DFT results

corundum (alumina), aluminum-site vacancy, charge +1, spin 1, about C1 symmetry, nucleus: Al with 6 O at 1.84 to 2.01 Å, 1.87 Å from the atom with the most spin, mean of 2 alike
functional: PBEsol on HSE06 geometries
remark: the state is in doubt
aluminum-27 nuclear quadrupole coupling eQV_zz/h: -1.88 MHz
Voronoi atomic spin population ρ: -0.003 electrons